DFT results

| Compound | Space group | Case | Method | Remark | Substitution energy [eV] |
|---|---|---|---|---|---|
| tetragonal AuPd₂Cr | P4/mmm | Pt incorporated on the Au sublattice, substitution level 1/8 | PBEsol | - | -0.27 |
| trigonal TiBaAs₂O₈ | P3̄ | Cl incorporated on the O sublattice (4-fold site), substitution level 1/24 | rVV10 | doubtful: it includes the strain energy of another functional's geometry | 1.73 |
| triclinic Hg₃Cd₃S₅Se | P1 | Ga incorporated on the Hg sublattice (site 1 of 3), substitution level 1/9 | r²SCAN-L | doubtful: it includes the strain energy of another functional's geometry | -1.02 |
| CsAgTeS3 | P21/c | Mg substituting for Ag, 1 in 4 | LDA | doubtful: it includes the strain energy of another functional's geometry | -1.98 |
| orthorhombic Ni₅Pt₅Co₂Fe₄ | Amm2 | Pd incorporated on the Pt sublattice (next to 2 Co, 4 Fe, 2 Ni and 4 Pt), substitution level 1/10 | r²SCAN+rVV10 | doubtful: it includes the strain energy of another functional's geometry | 0.29 |
| Nb2PdAl3 | P63/mmc | Hf substituting for Nb, 1 in 12 | PBEsol | - | -0.15 |
| tetragonal IrNb | P4/mmm | Sb incorporated on the Nb sublattice, substitution level 1/16 | MACE-MPA-0 (machine-learned potential) | - | 0.99 |
| PtPdTe2Se2 | Pc | I substituting for Te (next to 1 Pd, 2 Pt and 1 Se), 1 in 8 | PBEsol | doubtful | 0.48 |